Simulation summary

Cr on W's site beside O on Se's site in free-standing monolayer 2H-WSe2
functional: rev-vdW-DF2
remark: its spin or shape changed in this method; a lower bound, as the guest's own compounds aren't counted; not checked against measurements
formation energy when neutral (W-rich, with Cr from bcc Cr and O from O2 gas): -2.11 eV
formation energy when neutral (Se-rich, with Cr from bcc Cr and O from O2 gas): -2.85 eV